Formula  Symmetry  Case  Method  Result
Pd₅Ag₃  Cmmm  +0.8% [010] uniaxial strain  r2SCAN  distance from silver to the furthest atom in its first coordination sphere 2.853 Å; mean ε_trans -0.323 %
Ag₃Sb  Pmmn  -  r2SCAN  distance from silver to the furthest atom in its first coordination sphere 3.141 Å
IrAgCu₃  Cm  under biaxial strain of +1.2% in the (001) plane  r2SCAN  distance from silver to the furthest atom in its first coordination sphere 2.740 Å; out-of-plane strain normal to (001) -0.930 %
CuAgZnSiSTe₃  P1  under biaxial strain of +0.8% in the (001) plane  HSE06  distance from silver to the furthest atom in its first coordination sphere 2.777 Å; out-of-plane strain normal to (001) -0.967 %
orthorhombic AgCNS  Pnnm  -2% biaxial strain in the (001) plane  r2SCAN  distance from silver to the furthest atom in its first coordination sphere 2.192 Å; out-of-plane strain normal to (001) 3.316 %
NiAg₅  Cmmm  under biaxial strain of +0.75% in the (001) plane  r2SCAN  distance from silver to the furthest atom in its first coordination sphere 2.970 Å; out-of-plane strain normal to (001) -1.163 %
Au3Ag2  C2/m  at 4 GPa  r2SCAN  distance from silver to the furthest atom in its first coordination sphere 2.892 Å; ΔV/V_0 -2.771 %